{"formula": "trigonal In₃Al₃P₂Sb₄", "sg": "No. 156", "case": "neutral antisite Al on the In sublattice (AlIn) (site 1 of 3), 36-site supercell, all Δμ = 0 relative to the elemental phases", "xc": "PBEsol+D3(BJ)", "energy of formation [eV]": -0.2}
{"formula": "rhombohedral CrTiN₂", "sg": "No. 166", "case": "W incorporated on the Ti sublattice (WTi), 1 of 7 replaced", "xc": "PET-OMat-S (machine-learned potential)", "energy of substitution [eV]": 3.7}
{"formula": "anatase-type tin(IV) oxide", "case": "As incorporated on the O sublattice (AsO), 1 of 20 replaced", "xc": "DFT-PBE", "total magnetic moment per cell [μB]": 1, "maximum local spin moment [μB]": 0.400}
{"formula": "wurtzite InN", "sg": "P63mc", "case": "(11-20) surface, 7.1 Å film", "xc": "DFT (LDA)", "calculated direct band gap [eV]": 0.718, "experiment": "bulk InN (P63mc): band gap = 0.7 eV (300 K, direct)"}